Simulation summary

Within MACE-MPA-0 (machine-learned potential), MgPt5 in P4/mmm (remark: without LO-TO splitting) is found to have a highest zone-center phonon frequency of 288 cm-1.
Within LDA, GaTi3 in I4/mmm is found to have a density of states within about 0.2 eV of the Fermi level of 0.921 states/eV per atom and a mean Fermi velocity of 2.584 10⁵ m/s.
Within LDA, ordered TiTa0.5Nb1.5 in P3m1 is found to have a density of states within about 0.2 eV of the Fermi level of 1.501 states/eV per atom.
Within HSE06, CdPb2Se4Sn in R3m is found to have a calculated smallest direct gap of 0.658 eV.
Within optB86b-vdW, Ag2AuZn in I-4m2 (same cell size and shape as AuCu2Zn) is found to have a density of states within about 0.2 eV of the Fermi level of 0.256 states/eV per atom and a mean Fermi velocity of 12.71 10⁵ m/s.
Within PBEsol, PdPt2Sb2 in R-3m (ε_[1-100] = -1%, uniaxial) is found to have a lowest optical phonon at the zone centre (negative if imaginary) of 75.08 cm⁻¹.
Within LDA, BaCFO3Rb in P-6m2 is found to have a lowest optical phonon at the zone centre (negative if imaginary) of -42.28 cm⁻¹, a mean electronic relative permittivity of 2.513, a long-wavelength refractive index (mean over directions) of 1.585 and a birefringence (extraordinary less ordinary index) of -0.116.
Within HSE06, Pb3Sn2Se5 in R-3m is found to have a volume of 29 Å³/atom.